Calculated properties

With BLYP, we obtain for Hf4Ir7Co [C2/m] a DOS near EF (about ±0.4 eV) of 0.976 states/eV per atom.

Calculations on CsKNO₈I [I-4m2] (+2.4% uniaxial strain along [110], other dimensions held) with PBE (remark: doubtful: the average over energy may be far from the value at the Fermi level itself, and can even change the other way) yield a DOS near EF (about ±0.4 eV) of 0.639 states/eV per atom.

With PBE, we obtain for ZnNb₂Se₆ [P4₂/mnm] (at 8 GPa) a DOS near EF (about ±0.4 eV) of 0.467 states/eV per atom.

With PBE, we obtain for RhCo3Ni4Al8 [P4/mmm] (+0.75% shear strain between [110] and [001]) a DOS near EF (about ±0.4 eV) of 0.506 states/eV per atom.

With r2SCAN+rVV10, we obtain for pyrite-type palladium diselenide (+3% biaxial strain in the (001) plane) a DOS near EF (about ±0.4 eV) of 0.542 states/eV per atom.

With r²SCAN, we obtain for HfNb₃O₈ [Immm] a DOS near EF (about ±0.4 eV) of 0.429 states/eV per atom.

With PBE, we obtain for Sn₃C₂Ge [P3m1] (at 6 GPa) a DOS near EF (about ±0.4 eV) of 0.189 states/eV per atom.

With SCAN, we obtain for Ta₅Ti₂C₆Si [R3m] a DOS near EF (about ±0.4 eV) of 0.393 states/eV per atom.

With PBEsol, we obtain for IrCo [R-3m] (+2.4% uniaxial strain along [0001]) a DOS near EF (about ±0.4 eV) of 1.243 states/eV per atom, a maximum spin magnetic moment on a single atom of 1.669 μB, an E_strained − E_unstrained of 10.61 meV per atom and a σ_uniaxial (tensile > 0) of 11.68 GPa.

With TPSS, we obtain for Ir3Co [Cmmm] (+2.25% biaxial strain in the (001) plane) a DOS near EF (about ±0.4 eV) of 1.156 states/eV per atom and a maximum spin magnetic moment on a single atom of 1.604 μB.

With PBEsol, we obtain for Ag₃In₅Sn₃Sb [Amm2] a DOS near EF (about ±0.4 eV) of 0.433 states/eV per atom.

Calculations on NbW₂MoSe₈ [Pmm2] (-1.5% biaxial strain in the (010) plane) with GFN1-xTB (tight binding) (remark: doubtful: the average over energy may be far from the value at the Fermi level itself, and can even change the other way) yield a DOS near EF (about ±0.4 eV) of 0.311 states/eV per atom.